{"compound": "Ca2PdGa7", "space_group": "P-4m2", "method": "r2SCAN meta-GGA", "plasma frequency [eV]": 5.00, "rms Fermi velocity [×10⁵ m/s]": 8.25, "resistivity times mean free path [×10⁻¹⁶ Ω m²]": 17.1, "lowest plasma frequency [eV]": 3.31, "highest plasma frequency [eV]": 5.66, "resistivity times mean free path along best axis [×10⁻¹⁶ Ω m²]": 13.6}
{"compound": "B3 Pt5 Rh1", "space_group": "C2/m", "method": "r2SCAN meta-GGA", "plasma frequency [eV]": 4.54, "rms Fermi velocity [×10⁵ m/s]": 6.66, "resistivity times mean free path [×10⁻¹⁶ Ω m²]": 16.8, "lowest plasma frequency [eV]": 3.12, "highest plasma frequency [eV]": 5.22, "resistivity times mean free path along best axis [×10⁻¹⁶ Ω m²]": 13.0}
{"compound": "Fe1 La1", "space_group": "R-3m", "method": "r²SCAN+rVV10", "plasma frequency [eV]": 2.13, "rms Fermi velocity [×10⁵ m/s]": 2.22, "resistivity times mean free path [×10⁻¹⁶ Ω m²]": 26.3, "lowest plasma frequency [eV]": 1.65, "highest plasma frequency [eV]": 2.33, "resistivity times mean free path along best axis [×10⁻¹⁶ Ω m²]": 22.5}
{"compound": "LaRuAs2", "space_group": "I4/mmm", "method": "r2SCAN meta-GGA", "plasma frequency [eV]": 3.81, "rms Fermi velocity [×10⁵ m/s]": 6.07, "resistivity times mean free path [×10⁻¹⁶ Ω m²]": 24.7, "lowest plasma frequency [eV]": 1.44, "highest plasma frequency [eV]": 4.55, "resistivity times mean free path along best axis [×10⁻¹⁶ Ω m²]": 18.0}
{"compound": "Ca2PtAu3Ga4", "space_group": "P-4m2", "method": "r2SCAN meta-GGA", "plasma frequency [eV]": 5.24, "rms Fermi velocity [×10⁵ m/s]": 7.43, "resistivity times mean free path [×10⁻¹⁶ Ω m²]": 14.0, "lowest plasma frequency [eV]": 2.30, "highest plasma frequency [eV]": 6.20, "resistivity times mean free path along best axis [×10⁻¹⁶ Ω m²]": 10.1}
{"compound": "Pd9 Zn1 Zr2", "space_group": "P4/mmm", "method": "r2SCAN meta-GGA", "plasma frequency [eV]": 3.44, "rms Fermi velocity [×10⁵ m/s]": 4.06, "resistivity times mean free path [×10⁻¹⁶ Ω m²]": 19.9, "lowest plasma frequency [eV]": 2.07, "highest plasma frequency [eV]": 3.95, "resistivity times mean free path along best axis [×10⁻¹⁶ Ω m²]": 16.1}
{"compound": "Al1 In2 Sn3 Y2", "space_group": "Pmmm", "method": "r2SCAN meta-GGA", "plasma frequency [eV]": 6.30, "rms Fermi velocity [×10⁵ m/s]": 9.34, "resistivity times mean free path [×10⁻¹⁶ Ω m²]": 12.4, "lowest plasma frequency [eV]": 6.25, "highest plasma frequency [eV]": 6.35, "resistivity times mean free path along best axis [×10⁻¹⁶ Ω m²]": 12.3}
{"compound": "ZnGa11", "space_group": "P6/mmm", "method": "r2SCAN meta-GGA", "plasma frequency [eV]": 10.16, "rms Fermi velocity [×10⁵ m/s]": 14.0, "resistivity times mean free path [×10⁻¹⁶ Ω m²]": 7.02, "lowest plasma frequency [eV]": 9.45, "highest plasma frequency [eV]": 10.50, "resistivity times mean free path along best axis [×10⁻¹⁶ Ω m²]": 6.80}
{"compound": "Pt1 Rh1 Ta1 Ti1", "space_group": "I-4m2", "method": "r2SCAN meta-GGA", "plasma frequency [eV]": 4.77, "rms Fermi velocity [×10⁵ m/s]": 4.71, "resistivity times mean free path [×10⁻¹⁶ Ω m²]": 11.0, "lowest plasma frequency [eV]": 4.69, "highest plasma frequency [eV]": 4.81, "resistivity times mean free path along best axis [×10⁻¹⁶ Ω m²]": 9.35}
{"compound": "Co1 Sc3", "space_group": "P212121", "method": "r2SCAN meta-GGA", "plasma frequency [eV]": 1.04, "rms Fermi velocity [×10⁵ m/s]": 0.96, "resistivity times mean free path [×10⁻¹⁶ Ω m²]": 49.0, "lowest plasma frequency [eV]": 1.00, "highest plasma frequency [eV]": 1.06, "resistivity times mean free path along best axis [×10⁻¹⁶ Ω m²]": 43.2}
{"compound": "La1 Ni3 Si2", "space_group": "P63/mmc", "method": "r2SCAN meta-GGA", "plasma frequency [eV]": 4.63, "rms Fermi velocity [×10⁵ m/s]": 4.61, "resistivity times mean free path [×10⁻¹⁶ Ω m²]": 11.4, "lowest plasma frequency [eV]": 3.30, "highest plasma frequency [eV]": 5.17, "resistivity times mean free path along best axis [×10⁻¹⁶ Ω m²]": 9.54}
{"compound": "TaNb3W4", "space_group": "Pmmm", "method": "r2SCAN meta-GGA", "plasma frequency [eV]": 7.62, "rms Fermi velocity [×10⁵ m/s]": 7.55, "resistivity times mean free path [×10⁻¹⁶ Ω m²]": 7.15, "lowest plasma frequency [eV]": 7.00, "highest plasma frequency [eV]": 8.08, "resistivity times mean free path along best axis [×10⁻¹⁶ Ω m²]": 6.32}